rev-vdW-DF2 predicts that substitutional As at a lattice site 4.0 Å below the stepped Mo(321) surface (remark: this method missed its lab check on pure metals) has a substitution energy (As taken from gaseous AsH3 minus 3/2 H2, Mo returned to solid Mo) of -0.36 eV. rev-vdW-DF2 predicts that Cu_Si defect 2.3 Å beneath the Mo/Si-terminated tetragonal MoSi₂(110) surface (remark: this method missed its lab check on pure metals) has a substitution energy (Cu taken from solid Cu, Si returned to solid Si) of 1.72 eV.